Q: What does HSE06 give for CaAuLi [No. 44] (cell parameters taken from CaAuAg) (remark: without LO-TO splitting)?
A: The top optical phonon is 335 cm⁻¹.

Q: What does LDA give for PbCd4TeSe4 [No. 8]?
A: The hole mass (harmonic mean over directions) is 0.996 m_e and the energy of mixing from PbCd4Te5 and PbCd4Se5 in the Imm2 structure is -2.854 meV/atom.

Task: estimate the PBEsol result for TaNbC2 [P-6m2].
Answer: energy of formation -0.45 eV per atom

Task: estimate the PBEsol result for Ag2HgSnS3Se [Cm] (+2% uniaxial strain along [010], other dimensions held).
Answer: theoretical band gap 0.00 eV

Task: estimate the PBEsol result for Li2CaI4 [No. 12].
Answer: bulk modulus 13 GPa

Q: What does BLYP give for Ru2CuAl3 [No. 38]?
A: The density of states within about 0.2 eV of the Fermi level is 0.446 states/eV per atom.

Task: estimate the LDA result for FrOsF6 [No. 166] (remark: doubtful).
Answer: mean electron mass 5.43 electron masses

Q: What does PBEsol give for Ti2WAl [No. 123]?
A: The energy of formation is -0.29 eV per atom.

Task: estimate the LDA result for Sn2ClF5 [No. 107].
Answer: mean electron mass 0.47 electron masses

Q: What does PBEsol+SOC give for Pt4Cu3 [No. 146]?
A: The density of states within about 0.2 eV of the Fermi level is 0.771 states/eV per atom.

Q: What does LDA give for magnesium telluride [No. 216] (uniaxially strained by -3.6% along [001])?
A: The energy relative to the unstrained cell is 2.475 meV/atom and the uniaxial stress, positive in tension is -0.631 GPa.

Q: What does LDA give for Mg3ZnO4 [P-6m2] (at 6 GPa)?
A: The volume is 10.3 Å³ per atom.

Q: What does PBEsol give for K2PdO2 [No. 36] (remark: without LO-TO splitting)?
A: The top optical phonon is 529 cm⁻¹.

Q: What does MACE-MPA-0 (machine-learned potential) give for PbGe2 [Imm2] (on the lattice of SnGe2) (remark: without LO-TO splitting)?
A: The top optical phonon is 256 cm⁻¹.

Task: estimate the PET-OMat-S (machine-learned potential) result for Zn3SeTe2 [P3m1].
Answer: lowest optical phonon at the zone centre (negative if imaginary) 34.78 cm⁻¹, mean lattice thermal conductivity at 300 K 7.943 W/(m K), lattice thermal conductivity across the c axis at 300 K 7.963 W/(m K), lattice thermal conductivity along the c axis at 300 K 7.903 W/(m K) and mean lattice thermal conductivity at 300 K with a single isotope of each element 8.194 W/(m K)

Task: estimate the vdW-DF3-opt1 result for Cs2NbO3F [No. 107].
Answer: volume 17.9 Å³ per atom

Task: estimate the MACE-MPA-0 (machine-learned potential) result for LaPtAsO6 [P312].
Answer: lowest optical phonon at the zone centre (negative if imaginary) 102.3 cm⁻¹

Task: estimate the r2SCAN+rVV10+SOC result for LaInSe2 [No. 160].
Answer: energy of formation -1.50 eV per atom

Q: What does PBEsol give for MgRh2NiC [No. 123] (-2.4% isotropic strain within the (110) plane)?
A: The density of states within about 0.2 eV of the Fermi level is 0.259 states/eV per atom, the energy relative to the unstrained cell is 16.62 meV/atom and the mean in-plane stress, positive in tension is -9.352 GPa.

Q: What does LDA give for ZrHfN2 [No. 166]?
A: The volume is 11.4 Å³ per atom.

Q: What does LDA+SOC give for NiAu [No. 129] (at 4 GPa)?
A: The net moment is 0.21 μB per atom.

Q: What does MACE-MPA-0 (machine-learned potential) give for Ni6BSi2 [P-62m]?
A: The energy of formation is -0.49 eV per atom.

Task: estimate the r2SCAN result for LuAg2GaS4 [No. 82].
Answer: theoretical band gap 2.10 eV

Task: estimate the r2SCAN result for Ti3MoC2N2 [No. 65].
Answer: density of states within about 0.2 eV of the Fermi level 0.335 states/eV per atom